Simulation summary

HSE06 run on TaTiNb4Si4 (tantalum titanium niobium silicide) (#83), ε_biax = +0.5% in the (001) plane finished: calculated E_gap = 0.00 eV
DD-r²SCANH run on Rb2SCl4IBr (#107) finished: calculated E_gap = 3.06 eV
HSE06 run on AgIn2AsS2 (#119), under an applied pressure of 1 GPa finished: calculated E_gap = 0.83 eV
HSE06 run on PdAgO2 (palladium silver oxide) (#47), ε_biax = +2% in the (001) plane finished: calculated E_gap = 0.00 eV